Computed values

Crystal; Space group; System; Functional; Remark; Result
Fr3KBr4; Cmmm; +1.5% uniaxial strain along [010]; DFT-PBEsol; doubtful; harmonic mean of the directional hole effective masses 1.206 m0
C2H18CdN2O12S2; P-1, no. 2; at 1.5 GPa; rVV10; doubtful; harmonic mean of the directional hole effective masses 3.943 m0
Rb2KCs3O6; Imm2, no. 44; -1.2% biaxial strain in the (001) plane; DFT-PBEsol; -; "harmonic mean of the directional hole effective masses 1.806 m0; strain energy E_s 1.386 meV per atom; average in-plane stress (tensile positive) -0.650 GPa"
4H-GeC; P63mc; -4.5% uniaxial strain along [0001]; r2SCAN+D3(BJ)-ATM; -; "harmonic mean of the directional hole effective masses 0.387 m0; strain energy E_s 38.04 meV per atom; uniaxial stress σ (positive in tension) -23.17 GPa"